DFT results

| compound | case | method | remark | result |
|---|---|---|---|---|
| aminated monoclinic HfO2(001), with 3.8 bridging NH2 and 3.8 bridging OH per nm², then modified (added HCl: 0.9 per nm²) | recoil ejection of Cl from the surface, Cl bonded to 1 surface Hf atom and 0.25 Å lower than the highest atom, initial velocity along the outward normal, 1.06 nm² supercell, T = 0 K | r2SCAN molecular dynamics | not checked against measurements | estimated outward translational energy of the desorbed Cl atom after a recoil of 6.439 eV 0.40 eV; estimated outward translational energy of the desorbed Cl atom after a recoil of 8.083 eV 2.06 eV |
| initially clean Al(110) with 2.2 Cl atoms added per nm² | recoil ejection of Cl from the surface, Cl recoil perpendicular to and away from the surface, outermost site, 1 Cl–Al surface bond, cell area 0.90 nm², 0 K | r2SCAN molecular dynamics | not checked against measurements | estimated outward translational energy of the desorbed Cl atom after a recoil of 5.266 eV 0.47 eV; estimated outward translational energy of the desorbed Cl atom after a recoil of 5.61 eV 0.97 eV |